Simulation summary

r2SCAN with HSE06 band edges run on NdSF (P4/nmm), O on F's site finished: unpaired-electron count n_unp at a net charge of +1 = 0.00, unpaired-electron count n_unp at a net charge of 0 = 1, unpaired-electron count n_unp at a net charge of -1 = 0.00
r2SCAN with HSE06 band edges run on CdGaAsS (R3m), vacant Cd site (remark: further charges may be stable) finished: unpaired-electron count n_unp at a net charge of -1 = 1, unpaired-electron count n_unp at a net charge of -2 = 0.00
r2SCAN with HSE06 band edges run on NaRhZrO4 (Imma), Zr-on-Rh antisite finished: unpaired-electron count n_unp at a net charge of +1 = 0.00, unpaired-electron count n_unp at a net charge of 0 = 1, unpaired-electron count n_unp at a net charge of -1 = 0.00
r2SCAN+rVV10 with HSE06 band edges run on InAsSe3 (C2/m), N on Se's site, site 4i at 0.43 0 0.81 (remark: further charges may be stable) finished: unpaired-electron count n_unp at a net charge of +2 = 1, unpaired-electron count n_unp at a net charge of 0 = 1, unpaired-electron count n_unp at a net charge of -1 = 0.00